First-principles data

r2SCAN+rVV10//rev-vdW-DF2 gives the reaction CH3C(CH2)NH2* → CH2C(CH2)NH2* + H* on Mo/N-terminated β-Mo2N(001) (remark: not checked against measurements; the program warned about an electronic state) a reaction energy for separately adsorbed reactants and products of -0.39 eV.
r2SCAN+rVV10//rev-vdW-DF2 gives the Mo(C2H5)F* fragmentation step giving MoF* + C2H5* on an Mo(110) slab (remark: this method puts whole depositions too far uphill) a reaction energy for separately adsorbed reactants and products of -0.03 eV.
rev-vdW-DF2 predicts that the Ir(CH2CHCH2)(CO)* → Ir(CO)* + CH2CHCH2* step on the Si-terminated IrSi(011) surface, indexed with b < a < c (remark: this method puts whole depositions too far uphill) has a reaction energy for separately adsorbed reactants and products of -0.06 eV.
optB88-vdW//rev-vdW-DF2 gives SiH2_ad → SiH_ad + H_ad on PtSi (011) (Si-terminated, axes b < a < c) (remark: not checked against measurements) a reaction energy for separately adsorbed reactants and products of -0.35 eV.
rev-vdW-DF2//r2SCAN+rVV10 gives the reaction O-H* + O-Co(C5H5)* → (O)2Co* + CpH (later ligand exchange; following O-H* + CoCp2 → O-Co(C5H5)* + CpH; the grafted Co is bonded to one O and one OH of the surface) on a-SiO2 surface, OH coverage 4.1 nm⁻² (1.45 nm² slab cell) (remark: not checked against measurements; one patch of a glass that a learned potential made) an energy change of reaction, final state = separated products of 2.13 eV, a reaction energy with products still adsorbed of 0.87 eV and a desorption energy of the gas-phase product of 1.26 eV.
RPBE//rev-vdW-DF2 predicts that the reaction CH3O* → HCHO* + H* on Al-terminated θ-CuAl2(001) (remark: not checked against measurements) has a reaction energy for separately adsorbed reactants and products of 0.23 eV.
optB88-vdW//r2SCAN+rVV10 predicts that the reaction SiMe3(NMe2) → SiMe3* + NMe2* (SiMe3(NMe2) = (dimethylamino)trimethylsilane) on bare Cu(111) (0.88 nm² cell) (remark: not checked against measurements) has a ΔE_r for forming the adsorbed products from the non-interacting reactants of -0.10 eV.
RPBE//rev-vdW-DF2 predicts that c-[CCH2CH2CH(O)CHCH2CH2CH]* + O* → c-[CCH(O)CH2CH2CCHCH2CH2]* + OH* on Ru(0001) (remark: not checked against measurements) has a reaction energy for separately adsorbed reactants and products of 0.57 eV.
rev-vdW-DF2//r2SCAN+rVV10 gives the reaction O-[C4H12NSi]* + WF6 → O-WF5* + [C4H12NSi]F at a full inhibitor layer of bis(dimethylamino)dimethylsilane (bound by SiMe2(NMe2)2 + H* → SiC4H12N* + C2H7N; 1.8 per nm²) on amorphous Al2O3 with 7.2×10¹⁴ OH/cm² (lateral cell area: 1.11 nm²) (remark: not checked against measurements; one patch of a glass that a learned potential made; the slab has a lower form) a ΔE_r for forming the adsorbed products from the non-interacting reactants of -0.97 eV and an energy of the separated products relative to the separated reactants of -0.51 eV.
optB88-vdW//rev-vdW-DF2 gives cleavage of CH2C(CH2)N* into CH2CN* and CH2* on δ-Ni2Si(100) terminated by Ni (axis convention b < a < c) (remark: not checked against measurements) a reaction energy for separately adsorbed reactants and products of 0.43 eV.
optB88-vdW//rev-vdW-DF2 gives dissociation of adsorbed Al(C2H5)Cl2 into adsorbed Al(C2H5)Cl and an adsorbed Cl atom on Al-terminated γ-TiAl(110) (remark: this method puts whole depositions too far uphill) a reaction energy for separately adsorbed reactants and products of 0.20 eV.
RPBE//rev-vdW-DF2 gives SiF3N(CH3)2(ads) → SiF2N(CH3)2(ads) + F(ads) on Si-terminated tetragonal MoSi2(112) (remark: not checked against measurements) a reaction energy for separately adsorbed reactants and products of -0.95 eV.
rev-vdW-DF2 gives the reaction Ru(EtCp)* → Ru* + (EtCp)* on Ru/Si-terminated CsCl-type RuSi(110) (remark: this method puts whole depositions too far uphill) a reaction energy for separately adsorbed reactants and products of 1.62 eV.
rev-vdW-DF2 gives the reaction CH2CHNH2* → CHCHNH2* + H* on Si-terminated NiSi2(111) (remark: not checked against measurements) a reaction energy for separately adsorbed reactants and products of 0.12 eV.
r2SCAN+rVV10//rev-vdW-DF2 gives O* + HI* → I* + OH* on Rh(111) (remark: not checked against measurements; the slab's lower magnetic state isn't used) a reaction energy for separately adsorbed reactants and products of -1.98 eV.
r2SCAN+rVV10//rev-vdW-DF2 predicts that the bond scission of adsorbed W(C2H5)F4 that gives W(C2H5)F3* and F* on tungsten (110) (remark: this method puts whole depositions too far uphill) has a reaction energy for separately adsorbed reactants and products of -0.50 eV.
RPBE//rev-vdW-DF2 predicts that the step in which adsorbed CH3N(C)CH2CHCH2 and adsorbed O react to give adsorbed CH3N(C)CH2CCH2 and adsorbed OH on Ni(111) (remark: not checked against measurements) has a reaction energy for separately adsorbed reactants and products of 0.42 eV.
rev-vdW-DF2 predicts that CHCHCHCHCH(ads) → CHCHCH(ads) + C2H2(ads) on CoSi2(111) with Si termination (remark: not checked against measurements) has a reaction energy for separately adsorbed reactants and products of -0.11 eV.
RPBE//rev-vdW-DF2 gives the reaction AlH2(N(CH3)3)* → AlH(N(CH3)3)* + H* on Co(0001) (remark: this method puts whole depositions too far uphill) a reaction energy for separately adsorbed reactants and products of -0.15 eV.
r2SCAN+rVV10//rev-vdW-DF2 predicts that the surface reaction Al(CH3CH(CH2)CH3)3Br(ads) → Al(CH3CH(CH2)CH3)2Br(ads) + CH3CH(CH2)CH3(ads) on aluminum-terminated Al3Ta(110) (remark: this method puts whole depositions too far uphill) has a reaction energy for separately adsorbed reactants and products of -0.61 eV.
rev-vdW-DF2 predicts that the reaction Ti(N(CH3)2)N* + H* → TiN* + HN(CH3)2* on N/Ti-terminated TiN(100) (remark: this method puts whole depositions too far uphill) has a reaction energy for separately adsorbed reactants and products of 0.66 eV.
optB88-vdW//rev-vdW-DF2 gives the step in which adsorbed Ir(CH2CHCH2)2 and adsorbed O react to give adsorbed Ir(CH2CHCH2)(CH2CCH2) and adsorbed OH on Ir(211) (remark: this method puts whole depositions too far uphill) a reaction energy for separately adsorbed reactants and products of -0.01 eV.
HSE06-D3(BJ)//r2SCAN+rVV10 predicts that the reaction O-H* + Ru(EtCp)2 → O-Ru(EtCp)* + EtCpH (Ru(EtCp)2 = bis(ethylcyclopentadienyl)ruthenium) on amorphous InGaZnO4 with 6.9×10¹⁴ OH/cm² (lateral cell area: 1.16 nm²) (remark: not checked against measurements; one patch of a glass that a learned potential made; the slab has a lower form) has a ΔE_r for forming the adsorbed products from the non-interacting reactants of 0.10 eV, an energy of the separated products relative to the separated reactants of 1.74 eV, a reaction energy from the separated reactants to the separated products, with the surface annealed of 1.52 eV and an E_des of the gaseous product of 1.64 eV.
RPBE//rev-vdW-DF2 gives the dissociation of adsorbed CH3CH2CH2CH2 into adsorbed CH3CH2CH2CH and H on the Co/Si-terminated CoSi(100) surface (remark: not checked against measurements) a reaction energy for separately adsorbed reactants and products of 0.39 eV.
optB88-vdW//rev-vdW-DF2 gives the reaction CH2NH* → CH2* + NH* on Si-terminated TaSi2(10-12) (remark: not checked against measurements; the surface itself rearranges) a reaction energy for separately adsorbed reactants and products of -1.00 eV.
rev-vdW-DF2//r2SCAN+rVV10 gives the etch step (*N)2ZrF2 + HF(g) + H2O(g) → (*N)ZrF3 + *NH + H2O(g) (HF breaking the Zr-N back bond, with H2O as the proton's relay; once the site has reacted with 1 HF; Zr in place of the reacting Si atom; the site also has a dative bond to *NH; the site also has a dative bond to *NH2) on β-Si3N4(0001) with 6.0 NH2 and 6.0 NH per nm² (1.50 nm² cell) (remark: not checked against measurements; other bonds change too) an overall reaction energy at the best site identified (reactants and products both separated) of -1.32 eV.
rev-vdW-DF2 predicts that CH3CCH3_ad → CH3CCH2_ad + H_ad on TiSi2(021) (C49 phase, Si termination, axes b > c > a) (remark: not checked against measurements) has a reaction energy for separately adsorbed reactants and products of -0.29 eV.
rev-vdW-DF2 predicts that the reaction Al(C2H5)2(EtCp)* → Al(C2H5)(EtCp)* + C2H5* on Al/Ni-terminated NiAl(110) (remark: this method puts whole depositions too far uphill; a bond is so stretched that an adsorbate may be little more than its pieces) has a reaction energy for separately adsorbed reactants and products of 0.08 eV.
RPBE//rev-vdW-DF2 predicts that the reaction N(CH3)2* + NH3* → HN(CH3)2* + NH2* on N-terminated ε-TaN(10-11) (remark: not checked against measurements) has a reaction energy for separately adsorbed reactants and products of -0.29 eV.
PBE0-D3(BJ) on r2SCAN+rVV10 geometries gives the reaction Si-O + H2O → Si-OH + H-O of one molecule with one Si-O bond in amorphous ZrSiO4 (lowest found in a search over such bonds) (remark: the same calculation in r2SCAN+rVV10 missed its lab check on reaction energies; a learned potential made the glass; the search is unsure in glasses with a metal; the attacked bond doesn't fully break) an energy change on reaction, starting from the free gas and the gas-free glass (negative when favoured) of -0.82 eV.
rev-vdW-DF2 gives the reaction Zr(N(CH3)2)2* → Zr(CH3NCH2)(N(CH3)2)* + H* on Si-terminated ZrSi2(021) (axes c < a < b) (remark: this method puts whole depositions too far uphill) a reaction energy for separately adsorbed reactants and products of -0.25 eV.
r2SCAN+rVV10 gives the reaction Si-H* + Hf(NMe2)4 → Si-Hf(NMe2)3* + HNMe2 (Hf(NMe2)4 = tetrakis(dimethylamido)hafnium) on 4H-SiC(0001), with one H on each top Si atom (0.98 nm² cell) (remark: not checked against measurements; on the hexagonally stacked one of this polytype's two terraces) an energy of the separated products relative to the separated reactants of 0.38 eV.